Computed values

nickel monoaluminide (NiAl) (space group Pm-3m), randomly distributed H interstitials, 6.1 defects per 100 lattice sites, static lattice, directionally averaged
functional: LDA + Kubo-Greenwood on PBEsol geometries
remark: not checked against measurements
residual resistivity ρ0: 7.9 μΩ·cm
residual electrical resistivity normalized by defect concentration: 1.3 μΩ cm per % of sites

diamond-cubic germanium, As interstitial defect (As_i), defect charge -1, carrier-phonon scattering not included
functional: r²SCAN + T-matrix and Boltzmann transport
remark: this method missed its lab check on dopants that give free carriers; rough, as an atom is too loosely held to be harmonic
phonon thermal conductivity at 300 K and a defect density of 1 × 10¹⁷ cm⁻³: 60.2 W/m-K
lattice component of the thermal conductivity at 300 K with 1 × 10¹⁸ defects per cm³: 58.7 W/m-K
300 K lattice thermal conductivity at a defect density of 1E19 cm-3: 49.9 W/m-K
lattice heat conductivity for 1 × 10²⁰ defects per cubic centimetre at 300 K: 28.3 W/m-K
phonon thermal conductivity at 300 K and a defect density of 1 × 10²¹ cm⁻³: 10.3 W/m-K

Pt_3 cluster on a 1T-SnS2 monolayer, putative global minimum, including any reaction with the surface
functional: rev-vdW-DF2
remark: the same calculation in r2SCAN+rVV10 missed its lab check; it reacts with the surface, and a lower structure may well be missing; the program warned about an electronic state
cluster binding energy per atom with respect to atoms in vacuum (> 0 if bound): 5.68 eV

the reaction SiFCH3* → SiCH3* + F* on Si-terminated C54-TiSi2(111)
functional: rev-vdW-DF2
remark: not checked against measurements
reaction energy for separately adsorbed reactants and products: 0.27 eV

zinc blende indium phosphide, P vacancy (V_P), charge 0, spin 1/2, about D2d symmetry, nucleus: P with 4 In at 2.55 to 2.57 Å, 2.57 Å from the atom with the most spin, mean of 8 alike
functional: DD-PBE0 on HSE06 geometries
remark: this charge is never the stable one; a mean over unlike nuclei or directions
Voronoi spin population of the atom: 0.040 electrons

gas-phase protolysis MoO2Br2 + CH3CH(CH3)OH → MoO2(CH3CH(CH3)O)Br + HBr
functional: ωB97X-D3(BJ)
activation entropy at 298 K and 1 bar relative to the separated reactants on the singlet surface: -178.2 J/(mol K)
ZPE contribution to ΔH‡ relative to the separated reactants on the singlet surface: -11.7 kJ mol⁻¹

Cu2O(100) with 5.6 bridging OH/nm² (model of native copper oxide), reaction O-H* + HfCp2Me2 → O-Hf(C5H5)2Me* + CH4 (HfCp2Me2 = bis(cyclopentadienyl)dimethylhafnium), surface cell area 1.43 nm²
functional: HSE06-D3(BJ)//r²SCAN+rVV10
remark: r2SCAN+rVV10 missed its lab check on barriers
reaction barrier from the adsorbed state: 0.50 eV
ETS relative to the separated reactants: -0.61 eV

a-In–Ga–Zn–O with cation ratio In:Ga:Zn = 4:1:1, O atom (bonded to 2 In and 1 Ga; 3.05 Å from the defect) at an O vacancy (charge +2; the missing O was bonded to 2 In and 1 Ga; nearest metals In at 2.1 Å, In at 2.2 Å, Ga at 2.2 Å, In at 3.2 Å and In at 3.9 Å)
functional: r2SCAN
remark: not checked against measurements; a learned potential made the glass; without the cell's charged background, about 0.2 eV higher per unit of positive charge; with the core hole its sign may differ
O 1s XPS binding energy shift (initial-state approximation) referenced to the mean of all O sites in the defect-free film: -0.01 eV
defect-induced initial-state shift in the O 1s binding energy of the same atom: 0.27 eV

ordered Ge0.25Si0.75 (space group P-4m2), Mg-for-Ge substitution (Mg_Ge), ordered phase of the alloy
functional: HSE06
d_min(Mg–Si), q = 0: 2.56 angstrom
Mg dopant offset from the lattice site at q = 0: 0.03 angstrom
d_min(Mg–Si), q = -1: 2.50 angstrom
Mg dopant offset from the lattice site at q = -1: 0.02 angstrom
d_min(Mg–Si), q = -2: 2.49 angstrom
Mg dopant offset from the lattice site at q = -2: 0.02 angstrom

Cl at the Σ3 (111)[1-10] symmetric tilt grain boundary in bcc Mo, substituting for Mo, 5.82 solute atoms per nm²
functional: r²SCAN + Landauer transport
remark: this method missed its lab check on pure metals' clean boundaries; the solute changed the boundary's structure; may not be converged
RA_doped − RA_clean: 0.525 fΩ m²
RA product: 1.31 fΩ m²
mean electron reflection probability: 61.4 %
specific Landauer conductance (per unit area): 0.4678 ×10¹⁵ S/m²

monoclinic zirconia (space group P21/c), defect pair of a Nb-for-Zr substitution and a H interstitial defect (Nb_Zr–H_i), charge -1, C1 symmetry, local vibrational mode: the 2nd highest of 3
functional: r2SCAN
kinetic energy distribution (KED) fraction for the H atom in the defect: 0.95
mode kinetic energy fraction on O at 2.14 Å from the defect's H: 0.03

H interstitial in 3:1:2 (In:Ga:Zn) amorphous In-Ga-Zn oxide, 168-atom supercell, sample 6
functional: HISS + transition-state theory with r²SCAN prefactors
remark: a learned potential made the glass; the activation energy is too high, to judge by measurements; the highest saddle's energy is only estimated; corrected for the glass's own relaxation
diffusion activation energy of the defect (charge state +1, 100–400 °C): 1.15 eV
log10 D0 (cm²/s), q = +1, 100–400 °C: -1.6

LiRuIn2 (space group Fm-3m)
functional: r2SCAN
remark: not checked against measurements
fraction of the Fermi surface area on open sheets: 46 %
closed hole pockets, proportion of FS area: 22 %
Se,closed/SFS (area ratio, closed electron pockets to total Fermi surface): 32 %

gaseous Rh(C2H5)CpI
functional: ωB97X-D3(BJ)
net dipole moment: 5.91 D

pseudomorphic Re/Os(0001)
functional: RPBE
remark: the same calculation in r2SCAN+rVV10 missed its lab check on wetting
incremental formation energy per atom of layer 1 vs. unstrained bulk metal (negative values indicate wetting): -0.11 eV
ΔEf (ML 2) per atom vs. unstrained bulk metal: -0.06 eV
ΔEf (ML 3) per atom vs. unstrained bulk metal: -0.06 eV
change in surface energy on adding the first monolayer, relative to the bulk metal: -0.26 J m-2
energy released per atom on forming the first monolayer from free gas-phase atoms (positive if exothermic): 7.15 eV
energy change per atom on swapping the first monolayer with the substrate's outermost layer: -0.27 eV

Si0.5Ge0.5(100)-(2×1):Cl (1 Cl per dimer atom), surface cell area 1.22 nm²
functional: HSE06-D3(BJ)//r²SCAN+rVV10
remark: one random arrangement of the alloy
highest occupied Kohn-Sham eigenvalue of the slab, measured from the vacuum level: -6.61 eV
E_LUMO of the slab relative to E_vac: -4.71 eV

ZrSi (space group Cmcm), 0.2 at.% excess Si
functional: RPBE + transition-state theory with r²SCAN vibrations
remark: the same calculation in r2SCAN missed its lab check on diffusion in compounds; a lower path may exist
activation energy for net-transport (not tracer) diffusion of Si along the b axis at 300 °C: 3.58 eV
log10 D_Si (cm²/s) at 100 °C, ∥ b, net transport, not tracer: -53.6
log10 D_Si (cm²/s) at 300 °C, ∥ b, net transport, not tracer: -36.7
log10 D_Si (cm²/s) at 400 °C, ∥ b, net transport, not tracer: -32.0

F(ads) on CoSi(100), Co/Si-terminated
functional: detailed balance with unit sticking on RPBE//rev-vdW-DF2
remark: the same calculation in rev-vdW-DF2 missed its lab check on binding energies
log10 of the rate constant for desorption in s⁻¹ at 200 °C: -34.0
log10 of the rate constant for desorption in s⁻¹ at 300 °C: -25.5
log10 of the rate constant for desorption in s⁻¹ at 400 °C: -19.6

amorphous In-Ga-Zn oxide (In:Ga:Zn = 3:2:1), In atom (bonded to 5 O; 2.49 Å from the defect) at interstitial H (charge -1; as H on metal; nearest metals Ga at 1.8 Å, In at 2.0 Å, Zn at 2.4 Å, In at 2.5 Å and Ga at 2.8 Å)
functional: r2SCAN
remark: such values missed their lab check, which had only other elements; a learned potential made the glass; usually not the lowest form at this charge; includes a lasting rearrangement of the glass
¹¹⁵In quadrupolar coupling constant C_Q: 144 MHz
EFG asymmetry parameter η: 0.57

bixbyite indium oxide (space group Ia-3), interstitial O (O_i), total magnetic moment 1 μB for q = -1 and 0 μB for q = -2
functional: HSE06
remark: one charge is never the lowest (negative U); such values missed their lab check
relaxation energy in charge state -1, from the equilibrium geometry of charge state -2: 1.07 eV
SHR in charge state -1, from the geometry of charge state -2: 36
accepting-mode phonon energy ħΩ for charge state -1, along the -1/-2 configuration coordinate: 26 meV
relaxation energy in charge state -2, from the equilibrium geometry of charge state -1: 1.49 eV
SHR in charge state -2, from the geometry of charge state -1: 44
accepting-mode phonon energy ħΩ for charge state -2, along the -1/-2 configuration coordinate: 31 meV

the reaction Ti(CH3CH(CH2)CH3)(CH3)Cl2* → Ti(CH3)Cl2* + CH3CH(CH2)CH3* on Al-terminated Al3Ti(110)
functional: optB88-vdW//rev-vdW-DF2
remark: this method puts whole depositions too far uphill
reaction energy for separately adsorbed reactants and products: 0.21 eV

cleavage of chlorine from surface-bound AlCl4, with AlCl3 and Cl both staying adsorbed, on Al3Ta(110) terminated by aluminum
functional: harmonic transition-state theory on optB88-vdW//rev-vdW-DF2
remark: the same calculation in rev-vdW-DF2 missed its lab check on barriers
log10(k1/s⁻¹), forward step, T = 200 °C: 12.0
log10(k1/s⁻¹), forward step, T = 300 °C: 12.1
log10(k1/s⁻¹), forward step, T = 400 °C: 12.1
log10 of the site-normalized backward rate constant in s⁻¹ at unit coverages, 300 °C: 9.8

one N atom replacing one O atom in amorphous In-Zn oxide (In:Zn atomic ratio 5:1), in place of an O atom that had three In nearest neighbors at 2.04, 2.11 and 2.15 Å
functional: HSE06
remark: a learned potential made the glass; not checked against measurements, and a related check on crystals missed; the RPA puts such levels lower in energy; one site in one model
(+1/-1) level's depth below the conduction band minimum: 0.58 eV

gaseous Zn(EtCp), name: (ethylcyclopentadienyl)zinc
functional: B2GP-PLYP-D3(BJ)//ωB97X-D3(BJ)
remark: not checked against measurements
vertical IE: 7.68 eV
IP_ad: 7.35 eV
vertical electron affinity (VEA): 1.18 eV
adiabatic electron affinity for forming the anion as weakly bound fragments: 1.88 eV
VDE of the anionic complex of weakly interacting fragments: 2.72 eV